Task: estimate the PBEsol result for Ba2 Ge1 Hg4 O14 Si3 (No. 6).
Answer: V/N 15.1 Å^3/atom

Task: estimate the PBEsol result for Co1 Ni3 Se4 (No. 215) ((110) in-plane biaxial strain of -0.5%).
Answer: total magnetic moment per atom 0.17 μB per atom